Calculations on HfSnS4 (space group P3m1) with r2SCAN+rVV10 yield a mean electron effective mass of 0.56 electron masses.
With HSE06@PBE, we obtain for indium(I) iodide (space group Pm-3m, cubic) a calculated smallest direct gap of 1.703 eV.
Calculations on an ultrathin sheet of AuC12 with rev-vdW-DF2 (remark: doubtful) yield a work function of 4.77 eV.
With GGA-PBE, we obtain for an ultrathin sheet of GaSbSe3 (remark: doubtful) an ionization potential of 4.71 eV.
Calculations on Ni9Fe2Mn (space group P4/mmm, tetragonal) with MACE-MPA-0 (machine-learned potential) (remark: without LO-TO splitting) yield a highest zone-center phonon frequency of 268 cm⁻¹.
Calculations on La2ScAlO6 (space group P4/mmm) (at 4 GPa) with GGA-PBE yield a change in volume of -2.173 %.
Calculations on NiPdPtFe (space group Pmmm, orthorhombic) with EAM (force field) (remark: without LO-TO splitting) yield a highest zone-center phonon frequency of 254 cm⁻¹.
Calculations on alpha-cristobalite GeO2 (space group P41212) with r²SCAN yield an elastic constant C44 of 46.68 GPa.